Computed values

additional H atom in a-Ru₃₇Ta₃₇N₂₆, in one cell, at the most stable site, with nearby atoms Ru 1.68, Ta 2.01, Ta 2.10 Å away by DFT (r2SCAN) (remark: a learned potential made the glass) → atoms-in-molecules (AIM) net charge on the H atom -0.40 e, H partial volume (approx.) 1.4 Å3, maximum atomic displacement in the host (occurring for Ta) 0.10 Å
carborundum (space group P6₃mc, hexagonal), interstitial hydrogen atom at a (0001) fault with stacking sequence (4,1), 4H polytype, Zhdanov notation read towards the Si face, charge state +1 by r2SCAN (VASP) → net Bader charge of H on the most stable site near the fault center -0.1 e, nearest-neighbour H-C distance at the most stable site near the middle of the fault 1.114 Å